Computed values

Crystal & Symmetry & Theory & Remark & Magnetization M [μB/atom] \\
\hline
ErGaO3 & No. 63 & r2SCAN & 4f moments left out & 0.00 \\
As2S3 & No. 157 & vdW-DF-cx & - & 0.00 \\
NaMnTiF6 & No. 150 & r2SCAN & the magnetic order is undecided & 0.07 \\
RbMnP & P4/nmm & r2SCAN & - & 0.00 \\
Ba2SmBiO6 & P21/c & PBE & 4f moments left out & 0.00 \\
RbInO2 & No. 166 & HSE06 & - & 0.00 \\
Ba2PN3 & No. 63 & PBE & - & 0.00 \\
WCoB & Pnma & r²SCAN+rVV10 & - & 0.00 \\
RbK3S2 & No. 224 & r2SCAN & - & 0.00 \\
TaCoNi2 & No. 38 & r2SCAN & - & 0.00 \\
ZnF2 & No. 122 & r2SCAN & - & 0.00 \\
LiScAl2O5 & No. 63 & r2SCAN & - & 0.00 \\
AgPbF8 & No. 2 & HSE06 & - & 0.00 \\
Na5InS4 & No. 5 & r2SCAN & - & 0.00 \\
Na2CrOsO6 & No. 148 & r2SCAN & - & 0.20 \\
LiMg2F5 & No. 9 & r2SCAN & - & 0.00 \\
Li4TeI2 & No. 111 & PBE & - & 0.00 \\
NiRhF4 & No. 12 & r²SCAN+U & - & 0.00 \\
Hf(SeO3)2 & C2/m & r²SCAN+rVV10 & - & 0.00 \\
Sr2LuTa3O11 & P63/m & HSE06 & - & 0.00 \\
SmMg3Tl2 & C2/m & r2SCAN & 4f moments left out & 0.00 \\
FeO2 & R-3 & r²SCAN+U & - & 0.00 \\
Nb6InAl & F4132 & r2SCAN & - & 0.00 \\
SrThAs2 & No. 166 & r²SCAN+rVV10 & - & 0.00 \\